We ran r2SCAN meta-GGA on Ag₂CuO₄ (P4/m) and found that its formation energy per atom is -0.23 eV atom⁻¹. When CrO₉Rh₂Sr₃ (P4/mmm) is calculated with r2SCAN meta-GGA, the formation energy per atom is -2.07 eV atom⁻¹. We ran r2SCAN meta-GGA on MnO₇RuSr₃ (I4mm) and found that its formation energy per atom is -2.46 eV atom⁻¹. We ran r2SCAN meta-GGA on B₂IrPt₂ (P6₃/mmc) and found that its formation energy per atom is -0.22 eV atom⁻¹. When Al₃C₄U₂ (P6₃/mmc) is calculated with DFT (PBE), the formation energy per atom is -0.17 eV atom⁻¹. We ran r2SCAN meta-GGA on orthorhombic F₃Lu (NM calculation) and found that its formation energy per atom is -4.39 eV atom⁻¹. In experiments on F3Lu (Pnma), the formation enthalpy is -1701 kJ/mol (298 K). When EuNi₂Si₂ (I4/mmm) is calculated with DFT (PBE), the formation energy per atom is -0.71 eV atom⁻¹. We ran DFT (PBE) on H₃NaSi (Pnma) and found that its formation energy per atom is -0.05 eV atom⁻¹. We ran r2SCAN meta-GGA on Cl₄MnTl (R3̄) and found that its formation energy per atom is -1.31 eV atom⁻¹. We ran DFT (PBE) on LaYbO2 (R-3m) and found that its formation energy per atom is -2.81 eV atom⁻¹. We ran HSE06 hybrid DFT on KNaPdH2 (P4/nmm) and found that its formation energy per atom is -0.30 eV atom⁻¹. We ran r2SCAN meta-GGA on ThOsGe3 (I4mm) and found that its formation energy per atom is -0.50 eV atom⁻¹. We ran r2SCAN+D4 on C₂Cl₃N (P2₁/m) and found that its formation energy per atom is 0.10 eV atom⁻¹. When FeLi₂O₆Te (P1) is calculated with r2SCAN+U, the formation energy per atom is -1.61 eV atom⁻¹. When O₃OsTa₄V (Amm2) is calculated with DFT (PBE), the formation energy per atom is -1.36 eV atom⁻¹. When BLiO₄Si (I4̄) is calculated with DFT (PBE), the formation energy per atom is -2.50 eV atom⁻¹. When BeCuSi₂Y (I4̄m2) is calculated with DFT (PBE), the formation energy per atom is -0.48 eV atom⁻¹. When Ca3SnH2 (Cmcm) is calculated with r2SCAN meta-GGA, the formation energy per atom is -0.75 eV atom⁻¹. We ran DFT (PBE) on MgI2 (P-3m1) and found that its formation energy per atom is -1.07 eV atom⁻¹. When MgI2 (P-3m1) is measured, the formation enthalpy is -364 kJ/mol (trigonal). When Mn₃O₆Zn (R3) is calculated with r2SCAN meta-GGA, the formation energy per atom is -1.98 eV atom⁻¹. We ran r2SCAN+rVV10 on EuMg₂Sb₂ (P3̄m1) and found that its formation energy per atom is -0.91 eV atom⁻¹. When BrK₃Te (R3̄) is calculated with r2SCAN meta-GGA, the formation energy per atom is -1.43 eV atom⁻¹. We ran r2SCAN meta-GGA on LaNiPt4 (Cmmm) and found that its formation energy per atom is -0.77 eV atom⁻¹. We ran r2SCAN+rVV10 on KYTe2 (R-3m) and found that its formation energy per atom is -1.67 eV atom⁻¹.